When ThZr3N4I4 (I4mm) is calculated with rev-vdW-DF2 (remark: doubtful: the cell and its end members may not have kept one structure), the enthalpy of mixing ΔH_mix from the P4/nmm end members ThNI and ZrNI is 17.39 meV atom⁻¹.

We ran rev-vdW-DF2 on Th3ZrN4I4 (I4mm) (remark: doubtful: the cell and its end members may not have kept one structure) and found that its enthalpy of mixing ΔH_mix from the P4/nmm end members ThNI and ZrNI is 12.94 meV atom⁻¹.